Simulation summary

## amorphous gallium zinc oxide with an atomic Ga:Zn ratio of 1:2, Zn atom (bonded to 4 O; 3.20 Å from the defect) at an O vacancy (charge +2; the missing O was bonded to 2 Ga and 2 Zn; nearest metals Zn at 2.1 Å, Ga at 2.5 Å, Ga at 2.6 Å, Ga at 2.6 Å and Zn at 2.7 Å)
LAK on r2SCAN geometries results
remark: such values missed their lab check; a learned potential made the glass
QCC C_Q for Zn-67: 15.9 MHz

## amorphous indium zinc oxide with an atomic In:Zn ratio of 1:5, Zn atom (neighbours O at 1.90, 1.92 and 2.12 Å; H at 1.73 Å; nearest metal In at 2.77 Å; 1.73 Å from the defect) at an O vacancy holding one H (charge -1; as H on metal; the missing O was bonded to 1 In and 3 Zn; nearest metals Zn at 1.7 Å, Zn at 1.9 Å, In at 2.1 Å, Zn at 2.6 Å and Zn at 2.9 Å)
DFT-r2SCAN results
remark: such values missed their lab check; a learned potential made the glass; it may ionize in a larger cell; metals trap two of the electrons, and in HSE06 such forms are almost never as stable as charge +1
QCC C_Q for Zn-67: -26.4 MHz
η (EFG): 0.60